Calculated properties

compound & symmetry & system & method & remark & result & experimental value \\
\hline
BaH$_2$Cu$_3$V$_2$O$_{10}$ & C2/m & biaxially strained by -1% in the (010) plane & DFT (PBEsol) & - & density of electronic states g(E) within roughly 0.4 eV on either side of the Fermi level 0.371 states/eV per atom; strain energy per atom 1.168 meV per atom; average in-plane normal stress (+ tensile, − compressive) -1.530 GPa & - \\
SnGe3Se3Te & Pm & +1.8% shear strain between [100] and [010] & DFT-LDA & - & calculated smallest valence-to-conduction band gap at the same k-point 0.486 eV & - \\
CdHgBiF & P-6m2 & - & PBE+D3(BJ) & - & density of electronic states g(E) within roughly 0.2 eV on either side of the Fermi level 0.233 states/eV per atom; average Fermi velocity 6.062 10⁵ m/s & - \\
ZrTa$_2$C$_3$ & P$\bar{3}$m1 & uniaxially strained by +2.4% along [0001] & optB88-vdW & - & density of electronic states g(E) within roughly 0.2 eV on either side of the Fermi level 0.305 states/eV per atom & - \\
ZrSi & Cmmm & - & DFT (PBE) & - & theoretical density 5.429 g/cm³; average nearest-neighbor distance 2.741 Å; cell length a 3.927 Å; unit cell dimension b 4.858 Å; unit cell dimension c 3.825 Å; avg. NN distance at the Zr site (12 neighbors) 2.986 Å & ZrSi (phase not stated): density 5.56 g/cm³ (X-ray) \\
MgTi4O8 & R-3m & +1.5% biaxial strain in the (0001) plane & DFT-LDA & - & calculated band gap 0.00 eV & - \\
Fe3NiO4 & Pmmm & -2% biaxial strain in the (001) plane & DFT (PBEsol) & doubtful & magnetic moment 1.73 μ_B/atom & - \\
ordered Ge$_{0.375}$Si$_{0.625}$ & Cmm2 & uniaxially strained by +1.6% along [010], zero transverse strain & DFT (PBEsol) & - & strain energy per atom 2.741 meV per atom; uniaxial tensile stress (negative in compression) 2.592 GPa & - \\
2H-CuGaO$_2$ & - & biaxially strained by +3% in the (0001) plane, cell otherwise fixed & DFT (PBEsol) & - & effective mass of electrons 0.46 m_0 & - \\
PtCu$_3$Al$_8$ & C222 & - & PET-OMat-S (machine-learned potential) & - & ΔE$_f$ -0.28 eV atom⁻¹ & - \\
wurtzite AlAs & P6$_3$mc & uniaxially strained by -3.6% along [11$\bar{2}$0], zero transverse strain & DFT (PBEsol) & - & softest optical mode frequency at q = 0 (negative if unstable) 61.77 cm-1; mean high-frequency relative permittivity 9.433 & unstrained AlAs (phase not stated): electronic permittivity 8.16 (printed as refractive index squared) \\
AgCuIn & P3m1 & - & DFT (PBE) & - & density of electronic states g(E) within roughly 0.2 eV on either side of the Fermi level 0.250 states/eV per atom & - \\
Ti2NbN3 & P-3m1 & +0.75% uniaxial strain along [0001] & LDA (VWN) & - & calculated band gap 0.00 eV & - \\
Fe$_2$As & P4/nmm & - & DFT (PBE) & - & density of electronic states g(E) within roughly 0.4 eV on either side of the Fermi level 0.954 states/eV per atom; highest spin magnetic moment among all atomic sites 1.905 Bohr magnetons & ordered moment 2.05 μB (for Fe, 290 K, Fe II site) \\
Ba$_3$Ti$_2$SnO$_9$ & Cmm2 & uniaxially strained by -1.2% along [010] & rigid-ion Morse (force field) & doubtful & mean atomic volume 13.1 Å^3/atom & - \\
Al$_2$GaInN$_4$ & P-42m, tetragonal & - & MACE-MPA-0+D3(BJ) (machine-learned potential) & - & ΔE$_f$ -0.89 eV atom⁻¹ & - \\
KGdSn$_2$O$_6$ & P4/mmm & - & DFT (PBEsol) & - & theoretical density 6.706 g/cm³; average nearest-neighbor distance 2.173 Å; cell length a 4.019 Å; unit cell dimension c 8.121 Å; avg. NN distance at the Gd site (12 neighbors) 2.702 Å & - \\
P$_2$O$_2$Se & I4/mmm & at the lattice parameters of P$_2$O$_2$S & DFT (PBEsol) & - & average nearest-neighbor distance 2.141 Å; avg. NN distance at the Se site (22 neighbors) 3.051 Å & - \\
BaHfNi4Al6 & P6/mmm & - & DFT (PBEsol) & - & density of electronic states g(E) within roughly 0.4 eV on either side of the Fermi level 0.586 states/eV per atom & - \\
ZnSnO$_3$ & R32 & R32 phase prior to relaxation & revPBE & doubtful: it includes the strain energy of another functional's geometry & ΔE$_f$ -1.33 eV atom⁻¹ & - \\
Pb2CdSe3 & P-3m1 & - & DFT (PBE) & - & ΔE$_f$ -0.53 eV atom⁻¹ & - \\
ZrSnS$_4$ & P2/m & - & PBE+D3(BJ) & - & mean atomic volume 22.2 Å^3/atom & - \\
BaGdSi4 & Immm & - & SevenNet-0 (machine-learned potential) & doubtful: it relaxed to a cell whose proportions differ from the given one's by over 8% & bulk modulus B 58 GPa & - \\
wurtzite AlP & - & uniaxially strained by +1% along [1$\bar{1}$00] & DFT (PBEsol) & - & strain energy per atom 0.778 meV per atom; uniaxial tensile stress (negative in compression) 1.225 GPa & - \\
ordered InSe$_{0.25}$S$_{0.75}$ & P3m1 & - & PBE+D3(BJ) & - & calculated smallest valence-to-conduction band gap at the same k-point 0.669 eV & - \\
Mo$_3$VS$_8$ & Pmm2 & biaxially strained by +1% in the (010) plane, cell otherwise fixed & PBE+D3(BJ) & - & density of electronic states g(E) within roughly 0.4 eV on either side of the Fermi level 0.241 states/eV per atom; strain energy per atom 2.909 meV per atom; average in-plane normal stress (+ tensile, − compressive) 2.654 GPa & - \\
AsCl$_3$ & P2$_1$2$_1$2$_1$ & uniaxially strained by -1% along [001] & rev-vdW-DF2 & - & mean atomic volume 27.7 Å^3/atom & - \\
ordered Sn$_{0.4}$Si$_{0.6}$ & Imm2 & at the lattice parameters of Ge$_2$Si$_3$ & r2SCAN meta-GGA & - & average nearest-neighbor distance 2.358 Å; avg. NN distance at the Sn site (4 neighbors) 2.471 Å & - \\
Bi2RuAlO6 & Pmm2 & - & PET-OMat-S (machine-learned potential) & - & mean atomic volume 12.2 Å^3/atom & - \\
HfNb$_3$O$_8$ & Immm & biaxially strained by +3.6% in the (010) plane, cell otherwise fixed & MACE-MPA-0 (machine-learned potential) & - & strain energy per atom 48.46 meV per atom; average in-plane normal stress (+ tensile, − compressive) 16.00 GPa & - \\
KYS$_2$ & R$\bar{3}$m & biaxially strained by +1.5% in the (0001) plane & DFT (PBE) & - & static dielectric constant ε$_0$ 13.0 & - \\
WMo$_2$Si$_6$ & C222 & biaxially strained by +2% in the (010) plane & r2SCAN meta-GGA & - & cell length a 4.677 Å; unit cell dimension b 7.873 Å; unit cell dimension c 6.720 Å; theoretical density 7.305 g/cm³; average nearest-neighbor distance 2.593 Å; shortest bond length from Si to its first coordination sphere 2.581 Å & - \\